Computed values

According to PET-OMat-S (machine-learned potential), Mo₅Ni₄ (space group I4/mmm) (uniaxially strained by +2% along [110], zero transverse strain) has an energy relative to the unstrained cell of 4.628 meV/atom and a uniaxial stress, positive in tension of 5.355 GPa. At the DFT-HSE06 level, C₄CrHfNb₂ (space group C2/m) shows a volume of 11 Å³ per atom.